{"compound": "delafossite silver indium oxide", "space_group": "R-3m, #166", "system": "+1% biaxial strain in the (0001) plane, other dimensions held", "method": "PET-MAD-S 1.6 (machine-learned potential)", "energy relative to the unstrained cell [meV/atom]": 2.173, "mean in-plane stress, positive in tension [GPa]": 2.304}